First-principles data

Formula; Case; Theory; Remark; Result
O dangling bond (backed by one Si) near the interface of SiO2 on the polar faces of 4H-SiC; 3.3 Å into the amorphous SiO2 from interface 1, the Si face, (0001), of 4H-SiC against SiO2, total charge +1, reaction: among the atoms of O-H + H on an anion, a step that breaks Si-C, O-H and O-H and forms C-H and O-H; HSE06; "one path at one site in one model; a more direct path may be much lower; an end point may not be fully relaxed; more than one step, with one saddle converged; this method missed its lab check"; "forward barrier height 1.44 eV; reverse reaction barrier 2.38 eV"
a Si dangling bond (backed by three Si) near the interface of SiO2 on Si(001); 0.7 Å into the Si from interface 2, total charge 0, reaction: Si-F + H2O → Si-OH + HF; r2SCAN; "one path at one site in one model; not checked against measurements"; "forward barrier height 1.14 eV; reverse reaction barrier 0.89 eV; total-energy change from initial to final state 0.25 eV"
three-coordinated Si defect (2 × Si, 1 × O neighbors) near the interface of Si(001) with HfSiO₄; 0.7 Å into the Si from interface 1, the upper (001) face of Si against HfSiO4, total charge -1, reaction: Si-H → H in one of that atom's back bonds; HISS; "one path at one site in one model; a carrier stays in the bands, so the reacting atoms have another charge; the same calculation in HSE06 missed its lab check"; forward barrier height 2.22 eV
N vacancy near the interface of SiO₂ deposited on the polar faces of GaN; 3.9 Å into the GaN from interface 1, the Ga face, (0001), of GaN against SiO2, total charge +1, reaction: the N vacancy + H2 → 2 H on its cations; HSE06; "one path at one site in one model; the H2 is bound to the site; not checked against measurements"; forward barrier height 0.10 eV